Calculated properties

PBEsol gives a (101) slab of RhLaSb2 (space group P4/nmm, #129) (12.0 Å film) a surface energy of 0.81 J/m2.
PBEsol+DMFT gives a (001) slab of NbVO4 (space group P2/c, #13) (5.0 Å film) a largest lasting moment of a d shell in the paramagnet of 1.925 μB and a largest instantaneous moment of a d shell of 2.143 μB.
LDA predicts that a cadmium atom occupying a magnesium lattice site (Cd_Mg) (next to 10 Al and 2 Mg) in Al13Mg3 (space group Amm2, #38) (1 in 6) has a density of states within about 0.4 eV of the Fermi level of 0.358 states/eV per atom.
r²SCAN predicts that a germanium atom occupying a manganese lattice site (Ge_Mn) in tau-AlMn (1 in 16) has a lattice constant a of 2.706 Å, a lattice constant c of 3.724 Å, a mean distance from the doped site to its 12 nearest neighbours of 2.702 Å and a change in volume per atom of 1.730 %.
SCAN predicts that YPdAl5 (space group P4/mmm) has a density of states within about 0.4 eV of the Fermi level of 0.299 states/eV per atom.
r²SCAN gives Al5FeSc (space group P4/mmm, #123) a lattice constant a of 4.118 Å and a lattice constant c of 6.627 Å.
HISS predicts that a (100) slab of Ni2Pd13 (space group P-1, #2) (9.3 Å film) has a net magnetic moment of 0.51 μB/atom.
LDA gives a (001) slab of Pt2Fe (space group I4/mmm, #139) (22.6 Å film) a density of states within about 0.2 eV of the Fermi level of 0.840 states/eV per atom, a spin polarisation near the Fermi level of -20.92 % and a largest spin moment on one atom of 2.975 μB.
PBEsol predicts that MgZn4S4Se (space group Imm2) has a formation energy of -0.91 eV/atom.
r²SCAN gives a barium atom occupying an yttrium lattice site (Ba_Y) (site 2 of 2) in ZrY2CaO6 (space group R3, #146) (1 in 8) a lattice constant a of 5.746 Å, a lattice constant c of 15.05 Å, a mean distance from the doped site to its 6 nearest neighbours of 2.613 Å and a change in volume per atom of 2.028 %.
r²SCAN predicts that a germanium atom occupying an indium lattice site (Ge_In) in InZnLa (space group P6_3mc, #186) (1 in 8) has a density of states within about 0.4 eV of the Fermi level of 0.400 states/eV per atom.
HSE06 predicts that the (100) surface of SrPtAgGa2 (space group P4/nmm) (8.8 Å film) (remark: doubtful: it includes the strain energy of another functional's geometry) has a surface energy of 0.91 J/m2.
PBEsol gives Eu2ZnIn3 (space group Cm) a volume of 25.3 Å³/atom.
optB86b-vdW predicts that a (100) slab of PtIr2 (space group I4/mmm, #139) (9.6 Å film) has a density of states within about 0.2 eV of the Fermi level of 1.454 states/eV per atom.
HISS gives a (010) slab of PbS2 (space group Pnnm, #58) (10.5 Å film) (remark: doubtful: it includes the strain energy of another functional's geometry) a surface energy of 0.18 J/m2.
vdW-DF3-opt2 gives fcc RuH (remark: doubtful: it includes the strain energy of another functional's geometry) a formation energy of 0.13 eV/atom.
r²SCAN gives a neutral Al vacancy in Ca2Rh3Al (space group R-3m) (24-atom cell) a mean outward shift of the defect site's first shell of neighbours of 0.058 Å and a largest shift of a host atom of 0.116 Å.
rVV10 gives a neutral titanium antisite on the tin site (Ti_Sn) (site 1 of 2) in PtSn2TiSe8 (space group P1, #1) (24-atom cell, from the pure elements) a formation energy of -1.56 eV.
SOGGA gives Pd substituting for Li in LiBa2AgP2 (space group P-6m2) (1 in 4) (remark: doubtful) a net spin moment of the cell of 0.315 μB and a largest spin moment on one atom of 0.082 μB.
rev-vdW-DF2 gives a (010) slab of Zn2Pb3S5 (space group C2/m, #12) (6.1 Å film) an ionization energy of 5.11 eV.
MACE-MPA-0 (machine-learned potential) gives a neutral platinum antisite on the cobalt site (Pt_Co) (next to 8 Co and 4 Pt) in Pt2Co5Rh (space group I4/mmm, #139) (32-atom cell, from the pure elements) a formation energy of -0.21 eV.
r2SCAN-L gives ZrNiCu4 (space group F-43m) (remark: doubtful: it includes the strain energy of another functional's geometry) a formation energy of -0.15 eV/atom.
PBEsol gives a (100) slab of Rh2Mo (space group Pnma, #62) (7.1 Å film) a density of states within about 0.2 eV of the Fermi level of 1.168 states/eV per atom.
WC predicts that a (001) slab of Sn4Rh (space group I4_1/acd, #142) (17.4 Å film) (remark: doubtful) has a density of states within about 0.2 eV of the Fermi level of 0.295 states/eV per atom.
PBEsol gives a (0001) slab of hcp Sn (space group P6_3/mmc, #194) (10.7 Å film) a surface energy of 0.44 J/m2. In the lab, Sn (I41/amd) shows a mean surface energy of 0.685 J/m² (at the melting point).
PBEsol predicts that a neutral lead antisite on the sulfur site (Pb_S) (site 1 of 3) in ordered PbS0.875Se0.125 (space group Cmmm, #65) (32-atom cell) (remark: doubtful) has a net spin moment of the cell of 0.136 μB and a largest spin moment on one atom of 0.027 μB.
SevenNet-0 (machine-learned potential) gives NbCa2N3 (space group C2/c, #15) a bulk modulus of 114 GPa.
r2SCAN+rVV10 predicts that a lead atom occupying a bismuth lattice site (Pb_Bi) (8-fold site) in Bi5La3Mg (space group P6_3/mcm, #193) (1 in 20) has a density of states within about 0.4 eV of the Fermi level of 0.539 states/eV per atom.
HSE06 predicts that C49 HfGe2 has a calculated band gap of 0.00 eV. Experiment gives HfGe2 (Cmcm) a band gap of 0 eV (a metal, no gap).
r²SCAN gives Al substituting for Ge (site 1 of 3) in Sr2Ir3CuGe4 (space group C222) (1 in 12) a density of states within about 0.4 eV of the Fermi level of 0.538 states/eV per atom.
MGGAC predicts that a silver atom occupying a gold lattice site (Ag_Au) (site 2 of 3) in Al3ZnAu4Sr2 (space group P-4m2, #115) (12.5% Ag) has a density of states within about 0.4 eV of the Fermi level of 0.490 states/eV per atom.
MACE-MPA-0 (machine-learned potential) predicts that the neutral scandium vacancy (V_Sc) in Zn3Pt4ScSr2 (space group P-4m2, #115) (40-atom cell, from the pure elements) has a formation energy of 2.26 eV.